crystal  symmetry  case  method  remark  ionization potential [eV]  measured
BiTlSeTe  R3m  (11-20) surface plane, 6.5 Å thick film  HSEsol  doubtful: the step to a band edge, which was taken from another method's bands, may not hold here  4.57  -
cristobalite-type BAsO4  -  (100) surface plane, 4.5 Å thick film  DFT-PBE  -  6.43  -
AlGaSb2  R3m  (11-20) surface plane, 8.8 Å thick film  DFT (r2SCAN)  -  4.93  -
Zn5SSe4  I-4m2  (100) surface plane, 4.0 Å thick film  DFT-PBEsol  -  5.77  -
Al2AsP  Pmc2_1  (010) surface plane, 20.4 Å thick film  DFT (r2SCAN)  -  5.63  -
monoclinic LaBO3  -  (010) surface plane, 10.3 Å thick film  PW91  -  6.47  -
Sb4SSe3Te2  Cm  sheet, 1 layer  DFT (LDA)  doubtful  5.72  -
MoSSe  -  sheet  hybrid DFT (HSE06)  doubtful  5.66  -
SnSO4  Pnma  sheet, 1-layer  DFT (LDA)  -  8.00  -
Sc2Te3  R-3m  sheet, 1-layer  PBE+D2  -  5.15  -
HgZnS2  R3m  (11-20) surface, 7.9 Å film  DFT-PBEsol  -  5.89  -
chalcopyrite InCuS2  -  (110) surface plane, 7.9 Å thick film  DFT-PBE  -  5.10  InCuS2 (I-42d): ionisation energy = 5.05 eV